Calculated properties

Task: estimate the transition-state theory on HSE06-D3(BJ)//r²SCAN+rVV10 result for the reaction O-H* + Si2Cl6 → O-SiCl3* + SiHCl3 on a-SiO2 with an OH site density of 4.1 sites/nm² (1.45 nm² surface unit cell, gas-phase pressure of 10 Pa) (remark: r2SCAN+rVV10 missed its lab check on sticking probabilities; a lower path may exist; one patch of a glass that a learned potential made; the slab has a lower form; with estimated vibrations).
Answer: log₁₀ of the net reaction rate per surface site (s⁻¹) at 150 °C, side reactions ignored -11.5, log₁₀ of the net reaction rate per surface site (s⁻¹) at 250 °C, side reactions ignored -9.6, log₁₀ of the net reaction rate per surface site (s⁻¹) at 350 °C, side reactions ignored -8.3 and log₁₀ of the net reaction rate per surface site (s⁻¹) at 450 °C, side reactions ignored -7.4